Simulation summary

Task: estimate the harmonic transition-state theory on optB88-vdW//rev-vdW-DF2 result for the reaction chd* → cyclo[CH2CHCHCHCHCH]* + H* on Ru(0001) precovered with 2.5 acac per nm² (1.59 nm² cell, acac: acetylacetonate, chd: 1,3-cyclohexadiene) (remark: the same calculation in rev-vdW-DF2 missed its lab check on clean surfaces' barriers; any barrier to entering the layer is left out; may be too fast, as any rise to the separated fragments isn't counted).
Answer: log10 of the reaction probability per collision from the gas (300 °C, if the layer doesn't block it) 0.0

Task: estimate the harmonic transition-state theory on RPBE//rev-vdW-DF2 result for the decomposition of surface-bound CH₃OH to surface-bound CH₃O and H on Rh(111) with 3.0 coadsorbed PF₃ per nm² (in-plane cell area 1.01 nm²) (remark: any barrier to entering the layer is left out).
Answer: log10 of the reaction probability per collision from the gas (300 °C, if the layer doesn't block it) -10.3

Q: What does harmonic transition-state theory on RPBE//rev-vdW-DF2 give for the elementary step SiH₄* → SiH₃* + H* on Si-covered Mo(321) with 5.4 preadsorbed Si atoms per nm² (in-plane cell area 1.11 nm²)?
A: The log10 of the reaction probability per collision from the gas (300 °C) is 0.0.

Task: estimate the harmonic transition-state theory on RPBE//rev-vdW-DF2 result for the reaction Ir(hfac)(CO)2* → Ir(CO)2* + hfac* on Ir(111) precovered with 4.3 C2H5 per nm² (1.61 nm² cell, hfac: hexafluoroacetylacetonate) (remark: the barrier may be too high, as the path starts above the reactants' lowest state; any barrier to entering the layer is left out; may be too fast, as any rise to the separated fragments isn't counted).
Answer: log10 of the reaction probability per collision from the gas (300 °C, if the layer doesn't block it) -45.9

Q: What does harmonic transition-state theory on rev-vdW-DF2 give for the MoCl₄–O bond-breaking step MoOCl₄* → MoCl₄* + O* on Si-terminated t-MoSi₂(112) with 6.5 CH₃ nm⁻² preadsorbed (in-plane cell area 1.24 nm²) (remark: this method missed its lab check on clean surfaces' barriers; the layer has a lower arrangement that the search missed; the saddle has no imaginary mode on a rigid slab; the surface itself rearranges; the layer rearranges into a higher form than its reference, and a lower one may exist; may include a further rebuilding of the surface; any barrier to entering the layer is left out; may be too fast, as any rise to the separated fragments isn't counted)?
A: The log10 of the reaction probability per collision from the gas (300 °C, if the layer doesn't block it) is -6.0.